DFT results

I replacing S (site 1 of 2) in Zn3S2Te in P3m1 (25% I-doped) was studied in PBEsol+U (remark: doubtful), where its total spin moment per cell equals 0.443 μ_B and its maximum atom-resolved spin moment equals 0.067 μ_B.
Within DFT-HSE06, the (110) facet of lautite (CuAsS) (5.3 Å thick film) is found to have a computed band gap of 0.93 eV.
Within DFT-HSE06, the (10-10) facet of hexagonal ZrO (16.7 Å thick film) is found to have a computed band gap of 0.00 eV.
Within DFT-HSE06, As substituting for Al in Al2O3 in Pbcn (1 in 16) is found to have a lattice parameter a of 7.035 Å, a cell parameter along the b axis of 4.817 Å, a cell length c of 5.002 Å, a mean dopant-site bond length (CN = 6) of 2.109 Å and a relative change in volume per atom of 2.434 %.
The (110) surface of ScHfP2 in I41/amd (5.5 Å film) was studied in DFT-PBEsol, where its WF equals 4.02 eV.
A thin film exposing the (001) face of Ti2MoGe2Si4 (around 13 Å in thickness, indices relative to the ordered structure's axes, outermost Si exchanged for Sn) was studied in DFT-HSE06, where its total magnetic moment per atom equals 0.18 μB per atom.
The (11-20) facet of BaMg2Au in R3m (4.8 Å thick film) was studied in DFT-HSE06, where its computed band gap equals 0.00 eV.
Within DFT-HSE06, Al2SSe2 in Imm2 is found to have an atomic volume of 24.5 Å³/atom.